Computed values

r2SCAN gives YScO₃ (yttrium scandate) (R3c) an energy of formation of -3.8 eV/atom.

As measured, NiP2 (C2/c) has a density of 4.576 g/cm³ (x-ray). r2SCAN predicts that monoclinic nickel diphosphide has a density of 4.55 g/cm³ and a cohesive energy of 4.22 eV/atom.

r²SCAN+rVV10 predicts that CoPt₃Sn₂Se₁₂ (cobalt platinum tin selenide) (P2) has a share of Se p in the states at the Fermi level of 83 %.

PBE predicts that NaLi₂Sb (sodium lithium antimonide) (Fm3̄m) has a net moment of 0.0 μB/atom.

HSE06 predicts that Rb2AgRhCl6 (Fm-3m) has a theoretical band gap of 2.3 eV.

r²SCAN+rVV10 gives CoAgP₂Se₆ (P2/c) a volume of 22 Å³/atom.

As measured, SrHfO3 (orthorhombic perovskite, Pnma) has a density of 7.6 g/cm³. r2SCAN predicts that tetragonal SrHfO3 (I4/mcm) has a density of 7.63 g/cm³, an energy above competing phases of 7 meV/atom and a cohesive energy of 6.98 eV/atom.

PBE gives Mn2VF6 (P-31m) a volume of 13 Å³/atom.

HSE06 gives In4AsP3 (Amm2) a theoretical least direct gap of 1.11 eV.

r2SCAN gives BeCO₃ (beryllium carbonate) (Ama2) (gap: HSE06, wavelength: 589, thickness: 500) a theoretical Kane energy of the transition across the least direct gap of 0.01 eV.

r2SCAN predicts that PaSi₂ (protactinium silicide) (I4₁/amd) (spin polarization neglected) has a volume of 18 Å³/atom.

r²SCAN+rVV10 gives intermetallic MnBe₁₂ (I4/mmm) a largest atomic moment of 2.76 μB, a magnetisation of 0.22 T, a size of the spin polarisation at Fermi level of 2 % and a lead of parallel spins over the best other order of 128 meV per magnetic atom.

r²SCAN+rVV10 predicts that LiAgIn₂S₄ (lithium silver indium sulfide) (Pc) has a volume of 23 Å³/atom.

r²SCAN+rVV10 predicts that PtI₃Cl (P1̄) has an energy of formation of -0.3 eV/atom.

r²SCAN+rVV10 gives intermetallic Th₃Ni₃Bi₄ (I4̄3d) a volume of 23 Å³/atom.

r2SCAN predicts that FeCo3N (Pm-3m) has a largest atomic moment of 3.29 μB, a magnetisation of 1.81 T, a size of the spin polarisation at Fermi level of 80 % and a lead of parallel spins over the best other order of 103 meV per magnetic atom.